DFT results

orthorhombic VWGeSi₃ (space group Amm2, no. 38), neutral Ge on the Si site (next to 3 Ge, 2 Si, 2 V and 3 W), 36 atoms per supercell, pure elements as reference
functional: r2SCAN
formation energy E_f: 0.64 eV

bcc Fe (space group Im-3m), Mg substituting for Fe, 1 in 32
functional: PBEsol
ΔE_sub: 1.15 eV

orthorhombic Zr₄Co₅RhNi₆ (space group Fmmm, no. 69)
functional: PET-OMat-S (machine-learned potential)
arithmetic mean of the Voigt and Reuss shear moduli: 83.16 GPa
Young's modulus E in the Hill approximation: 213.6 GPa
Γ-point frequency of the computational cell's topmost phonon branch: 248.3 cm^-1
ΔH_mix relative to Zr₂Rh₃Ni₃ (Pmmm) and Zr₂Co₃Ni₃ (Pmmm): 2.889 meV/atom
Poisson's ratio (Hill): 0.284
longitudinal wave speed c_L in a polycrystal: 5.623 km/s

orthorhombic AgNi₂GaF₈ (space group Cmmm, no. 65), neutral vacancy on the Ni sublattice, periodic cell with 24 atoms
functional: PBEsol
remark: doubtful: two programs disagree under PBEsol
total spin moment per cell: 6.003 μB